## Ru6Co6CuNi3 (Fmm2)
SevenNet-l3i5 (machine-learned potential) results
formation energy per atom: 0.13 eV/atom

## Mo6Al7 (No. 166)
r2SCAN+rVV10 results
formation energy per atom: -0.14 eV/atom